{"compound": "N substituting for O near the a-HfO₂/a-SiO₂ interface", "system": "interface 1, depth 1.3 Å into a-HfO₂, 3 hafnium neighbors", "method": "hybrid DFT (HSE06)", "remark": "one site in one model; a metastable level; includes a wider rearrangement of the stack; an unsure charge correction; this method missed its lab check; includes rebonding", "vertical charge transition level above the VBM of amorphous HfO₂ (charge +3 → +2) [eV]": 3.25, "lattice relaxation energy following the vertical +3 → +2 transition [eV]": 1.98, "vertical charge transition level above the VBM of amorphous HfO₂ (charge +2 → +3) [eV]": -0.17, "lattice relaxation energy following the vertical +2 → +3 transition [eV]": 1.43, "ΔQ = (Σ m_i ΔR_i²)^½ between charge states +3 and +2 [amu^½ Å]": 7.2}